First-principles data

Q: What does r2SCAN give for LaHo3(OH)12 in P-6?
A: The D_calc is 5.60 g/cm3 and the energy above the convex hull of competing phases is 8 meV per atom.

Q: What does r2SCAN give for SrMo4Re2Se8 in P-1?
A: The D_calc is 7.55 g/cm3 and the cohesive energy Ec is 4.80 eV atom⁻¹.

Task: estimate the r2SCAN result for Ba8Bi2O11 in P-1.
Answer: D_calc 6.17 g/cm3, energy above the convex hull of competing phases 39 meV per atom and cohesive energy Ec 4.92 eV atom⁻¹

Task: estimate the HSE06 result for Cu2NiSn in F-43m.
Answer: D_calc 9.26 g/cm3 and energy above the convex hull of competing phases 46 meV per atom